MeNH2 adsorbed on bare Ru(0001), coverage 0.99 per nm², intact by r2SCAN+rVV10 -> net atoms-in-molecules (Bader) charge on the adsorbate 0.12 e, ΔWF on adsorption -0.97 eV
Mo(C2H5)Cp2Cl adsorbed on Mo(110) by rev-vdW-DF2 (remark: some starts fell apart, so it may be short-lived) -> net QTAIM charge on the adsorbate -2.59 e, ΔWF on adsorption, 1.75 nm² per adsorbate -1.08 eV, harmonic ν_max of the adsorbate 3091 1/cm